First-principles data

We ran PBEsol+SOC on Co2PtGeSi2 in P4/mmm and found that its mean density of states in a window of roughly ±0.2 eV centred on EF is 0.661 states/eV per atom.
We ran DFT (PBEsol) on PtPd₂Al in Fmmm, no. 69 (uniaxial [100] strain of +2%, laterally clamped) and found that its mean density of states in a window of roughly ±0.2 eV centred on EF is 0.555 states/eV per atom, its ΔE vs. the undeformed cell is 3.599 meV/atom and its uniaxial stress (+ tensile, − compressive) is 4.113 GPa.